crystal; symmetry; functional; bulk modulus K [GPa]
trigonal Sc₃PtZn₂; P3̄m1; PET-OMat-S (machine-learned potential); 93